When a surface Ni atom (bonded to 4 Si, and to I and Hf of the adsorbate; 0.3 Å above the adsorbate-free surface's top heavy atom) beside intact adsorbed HfI4 on bare NiSi(010), in the setting Pnma, whose b is the shortest axis (coverage 0.89 per nm²) is calculated with RPBE ΔSCF on r2SCAN+rVV10 geometries (remark: its lab check passed, but had no case like this; the thin slab distorts; the surface is metastable, as it has a lower form; partly dissociated, with a bond stretched by over 18%; its calibration, in a metal, may not carry over; at best metastable, as a reacted form is lower), the Ni 2p3/2 binding energy (referenced to the Fermi level, calibrated to one measured line) is 853.07 eV.
When a surface Ni atom (bonded to 9 Ni, and to C of the adsorbate; 0.1 Å above the adsorbate-free surface's top heavy atom; one of 4 alike) beside the adsorbed product of the step CoCp(CO)2 → Co(C5H5)(CO)* + CO* on bare Ni(111) (coverage 1.20 per nm²) is calculated with RPBE ΔSCF on r2SCAN+rVV10 geometries (remark: its lab check passed, but had no case like this; its calibration, in a metal, may not carry over; the product may have lower forms; about the mean of a spin-split line), the Ni 2p3/2 binding energy (referenced to the Fermi level, calibrated to one measured line) is 852.12 eV.